{"compound": "gaseous Sn(allyl)2", "system": "name: bis(allyl)tin", "method": "binary-encounter-Bethe (BEB) theory on G0W0 levels//ωB97X-D3(BJ)", "remark": "this method missed its lab check", "σ_max (total electron-impact ionization) [Å²]": 21.4}
{"compound": "gaseous AsMe2(NHMe)", "system": "name: dimethyl(methylamino)arsine", "method": "binary-encounter-Bethe (BEB) theory on G0W0 levels//ωB97X-D3(BJ)", "remark": "this method missed its lab check", "σ_max (total electron-impact ionization) [Å²]": 16.6}
{"compound": "gaseous SiFClBr", "system": "name: bromochlorofluorosilyl radical", "method": "binary-encounter-Bethe (BEB) theory on G0W0 levels//ωB97X-D3(BJ)", "remark": "this method missed its lab check", "σ_max (total electron-impact ionization) [Å²]": 11.1}
{"compound": "gaseous MoClBr", "system": "name: bromochloromolybdenum", "method": "binary-encounter-Bethe (BEB) theory on G0W0 levels//ωB97X-D3(BJ)", "remark": "not checked against measurements", "σ_max (total electron-impact ionization) [Å²]": 13.7, "peak position of the electron-impact ionization cross section [eV]": 64}
{"compound": "gaseous InMeEt", "system": "name: ethyl(methyl)indium", "method": "binary-encounter-Bethe (BEB) theory on Hartree-Fock orbitals with an ωB97M-V threshold", "remark": "this method missed its lab check", "σ_max (total electron-impact ionization) [Å²]": 13.3}
{"compound": "gaseous BMe2Ph", "system": "name: dimethyl(phenyl)borane", "method": "binary-encounter-Bethe (BEB) theory on G0W0 levels//ωB97X-D3(BJ)", "remark": "this method missed its lab check", "σ_max (total electron-impact ionization) [Å²]": 22.7}
{"compound": "gaseous BClI2", "system": "name: chlorodiiodoborane", "method": "binary-encounter-Bethe (BEB) theory on G0W0 levels//ωB97X-D3(BJ)", "remark": "this method missed its lab check", "σ_max (total electron-impact ionization) [Å²]": 15.9}
{"compound": "gaseous Se(OH)", "system": "name: hydroxoselenium", "method": "binary-encounter-Bethe (BEB) theory on G0W0 levels//ωB97X-D3(BJ)", "remark": "this method missed its lab check", "σ_max (total electron-impact ionization) [Å²]": 6.26}
{"compound": "gaseous LaEt3", "system": "name: triethyllanthanum", "method": "binary-encounter-Bethe (BEB) theory on Hartree-Fock orbitals with an ωB97M-V threshold", "remark": "not checked against measurements", "σ_max (total electron-impact ionization) [Å²]": 24.0, "peak position of the electron-impact ionization cross section [eV]": 68}
{"compound": "gaseous AlMe2(SiCl3)", "system": "name: dimethyl(trichlorosilyl)aluminium", "method": "binary-encounter-Bethe (BEB) theory on Hartree-Fock orbitals with an ωB97M-V threshold", "remark": "this method missed its lab check", "σ_max (total electron-impact ionization) [Å²]": 20.6}
{"compound": "gaseous Ta(NtBu)F2", "system": "name: (tert-butylimido)difluorotantalum", "method": "binary-encounter-Bethe (BEB) theory on G0W0 levels//ωB97X-D3(BJ)", "remark": "not checked against measurements", "σ_max (total electron-impact ionization) [Å²]": 20.7, "peak position of the electron-impact ionization cross section [eV]": 80}
{"compound": "gaseous Ga(CH2tBu)Cl2", "system": "name: dichloro(neopentyl)gallium", "method": "binary-encounter-Bethe (BEB) theory on G0W0 levels//ωB97X-D3(BJ)", "remark": "this method missed its lab check", "σ_max (total electron-impact ionization) [Å²]": 23.6}
{"compound": "gaseous Cu(OiPr)", "system": "name: isopropoxocopper", "method": "binary-encounter-Bethe (BEB) theory on G0W0 levels//ωB97X-D3(BJ)", "remark": "not checked against measurements", "σ_max (total electron-impact ionization) [Å²]": 14.8, "peak position of the electron-impact ionization cross section [eV]": 88}
{"compound": "gaseous BOF2", "system": "name: difluorooxoboron", "method": "binary-encounter-Bethe (BEB) theory on Hartree-Fock orbitals with an ωB97M-V threshold", "remark": "this method missed its lab check", "σ_max (total electron-impact ionization) [Å²]": 4.31}
{"compound": "gaseous OsH", "system": "name: osmium monohydride", "method": "binary-encounter-Bethe (BEB) theory on G0W0 levels//ωB97X-D3(BJ)", "remark": "not checked against measurements", "σ_max (total electron-impact ionization) [Å²]": 8.09, "peak position of the electron-impact ionization cross section [eV]": 60}
{"compound": "gaseous Se(iPr)Cl", "system": "name: chloro(isopropyl)selenium", "method": "binary-encounter-Bethe (BEB) theory on Hartree-Fock orbitals with an ωB97M-V threshold", "remark": "this method missed its lab check", "σ_max (total electron-impact ionization) [Å²]": 15.1}
{"compound": "gaseous LaH(NEtMe)2", "system": "name: bis(ethylmethylamido)hydridolanthanum", "method": "binary-encounter-Bethe (BEB) theory on G0W0 levels//ωB97X-D3(BJ)", "remark": "not checked against measurements", "σ_max (total electron-impact ionization) [Å²]": 30.8, "peak position of the electron-impact ionization cross section [eV]": 69}
{"compound": "gaseous HOCl", "system": "name: hypochlorous acid", "method": "binary-encounter-Bethe (BEB) theory on G0W0 levels//ωB97X-D3(BJ)", "remark": "this method missed its lab check", "σ_max (total electron-impact ionization) [Å²]": 5.31}
{"compound": "gaseous Pt(NH2)(acac)", "system": "name: (acetylacetonato)(amido)platinum", "method": "binary-encounter-Bethe (BEB) theory on G0W0 levels//ωB97X-D3(BJ)", "remark": "not checked against measurements", "σ_max (total electron-impact ionization) [Å²]": 26.9, "peak position of the electron-impact ionization cross section [eV]": 76}
{"compound": "gaseous SeMe(SH)", "system": "name: methyl(sulfanyl)selenium", "method": "binary-encounter-Bethe (BEB) theory on G0W0 levels//ωB97X-D3(BJ)", "remark": "this method missed its lab check", "σ_max (total electron-impact ionization) [Å²]": 12.2}
{"compound": "gaseous SbMe2(NHtBu)", "system": "name: (tert-butylamido)dimethylantimony", "method": "binary-encounter-Bethe (BEB) theory on Hartree-Fock orbitals with an ωB97M-V threshold", "remark": "this method missed its lab check", "σ_max (total electron-impact ionization) [Å²]": 23.5}
{"compound": "gaseous CClBrI2", "system": "name: bromochlorodiiodomethane", "method": "binary-encounter-Bethe (BEB) theory on Hartree-Fock orbitals with an ωB97M-V threshold", "remark": "this method missed its lab check", "σ_max (total electron-impact ionization) [Å²]": 18.5}
{"compound": "gaseous Zr(NMe2)2(OH)", "system": "name: bis(dimethylamido)(hydroxo)zirconium", "method": "binary-encounter-Bethe (BEB) theory on G0W0 levels//ωB97X-D3(BJ)", "remark": "not checked against measurements", "σ_max (total electron-impact ionization) [Å²]": 25.6, "peak position of the electron-impact ionization cross section [eV]": 72}
{"compound": "gaseous i-C3F7OCH3", "system": "name: heptafluoroisopropyl methyl ether", "method": "binary-encounter-Bethe (BEB) theory on G0W0 levels//ωB97X-D3(BJ)", "remark": "this method missed its lab check", "σ_max (total electron-impact ionization) [Å²]": 16.6}
{"compound": "gaseous P(NH2)", "system": "name: amidophosphorus", "method": "binary-encounter-Bethe (BEB) theory on Hartree-Fock orbitals with an ωB97M-V threshold", "remark": "this method missed its lab check; a ground state's spin is unsure", "σ_max (total electron-impact ionization) [Å²]": 6.35}
{"compound": "gaseous Cr(CO)5", "system": "name: pentacarbonylchromium", "method": "binary-encounter-Bethe (BEB) theory on G0W0 levels//ωB97X-D3(BJ)", "remark": "not checked against measurements", "σ_max (total electron-impact ionization) [Å²]": 19.3, "peak position of the electron-impact ionization cross section [eV]": 94}
{"compound": "gaseous GaF(OH)", "system": "name: fluoro(hydroxo)gallium", "method": "binary-encounter-Bethe (BEB) theory on Hartree-Fock orbitals with an ωB97M-V threshold", "remark": "this method missed its lab check", "σ_max (total electron-impact ionization) [Å²]": 5.42}
{"compound": "gaseous Mo(iPr)F5", "system": "name: pentafluoro(isopropyl)molybdenum", "method": "binary-encounter-Bethe (BEB) theory on G0W0 levels//ωB97X-D3(BJ)", "remark": "not checked against measurements", "σ_max (total electron-impact ionization) [Å²]": 18.3, "peak position of the electron-impact ionization cross section [eV]": 98}
{"compound": "gaseous GaMe2Et", "system": "name: ethyldimethylgallium", "method": "binary-encounter-Bethe (BEB) theory on Hartree-Fock orbitals with an ωB97M-V threshold", "remark": "this method missed its lab check", "σ_max (total electron-impact ionization) [Å²]": 14.8}
{"compound": "gaseous Zn(O2CH)", "system": "name: (formato)zinc", "method": "binary-encounter-Bethe (BEB) theory on G0W0 levels//ωB97X-D3(BJ)", "remark": "this method missed its lab check", "σ_max (total electron-impact ionization) [Å²]": 8.15}
{"compound": "gaseous MoSF", "system": "name: fluorosulfidomolybdenum", "method": "binary-encounter-Bethe (BEB) theory on G0W0 levels//ωB97X-D3(BJ)", "remark": "not checked against measurements", "σ_max (total electron-impact ionization) [Å²]": 10.3, "peak position of the electron-impact ionization cross section [eV]": 72}
{"compound": "gaseous As(OEt)", "system": "name: ethoxoarsenic", "method": "binary-encounter-Bethe (BEB) theory on G0W0 levels//ωB97X-D3(BJ)", "remark": "this method missed its lab check", "σ_max (total electron-impact ionization) [Å²]": 11.6}